1. near-interfacial V_O defect with one N atom added, a-HfO₂ on a-InGaZn₄O₇, a-HfO₂ side of interface 1, d = 1.0 Å: TASK (remark: one site in one model; the glass itself may hold the carrier; a nearby site is lower; a lower state of another sort isn't counted; includes a wider rearrangement of the stack; the same calculation in HSE06 missed its lab check) trap energy ET − EV for the +3/+2 transition, with respect to the a-InGaZn₄O₇ valence band 0.62 eV
2. N_O with added H near the a-Al₂O₃/a-InGaZn₄O₇ interface, a-InGaZn₄O₇ side of interface 1, d = 6.4 Å: TASK (remark: one site in one model; a metastable level in HSE06; the glass itself may hold the carrier; includes a wider rearrangement of the stack; the same calculation in HSE06 missed its lab check) trap energy ET − EV for the +2/+1 transition, with respect to the a-InGaZn₄O₇ valence band 0.60 eV